Computed values

We ran PBEsol with independent particles and PBEsol's gap, where absorption reaches 1 per μm on In2Se2S (space group Cc) (gap: own, wavelength: 589, thickness: 500) and found that its threshold energy hν for an absorption coefficient of 1 per micron is 1.02 eV. We ran r2SCAN meta-GGA on orthorhombic NiY₃C₄ (space group Immm) and found that its magnetic moment per atom is 0.08 μ_B/atom. When tetragonal Cu₂PSe₄ (space group I4̄2m) is calculated with linear response in PBEsol, the total EPC strength is 0.67. We ran r2SCAN+rVV10 on trigonal AlGeO₃ (space group P3̄1m) and found that its E_f is -2.51 eV per atom. When cubic BeOs₂Si (space group Fm3̄m) is calculated with r2SCAN meta-GGA, the volume per atom is 11.8 A^3/atom. We ran HSE06, on the structure from r2SCAN, of the electrons alone, at long wavelengths on Rb2HfF6 (space group P-3m1) and found that its refractive index n (HSE06) is 1.442 and its HSE06 birefringence is 0.016. We ran r2SCAN meta-GGA on tetragonal ZnPt₂CaH (space group P4/mmm) and found that its volume per atom is 14.4 A^3/atom. We ran DFT (PBEsol) on beta-diboron trioxide (remark: without LO-TO splitting) and found that its highest phonon wavenumber at q = 0 (without LO–TO splitting) is 1241 cm⁻¹.